Computed values

We ran PET-OMat-S (machine-learned potential) on MgZnTe2 (Pm, monoclinic) and found that its energy per atom referenced to the Cm-ordered phase with 58% unlike pairs is 3.482 meV per atom.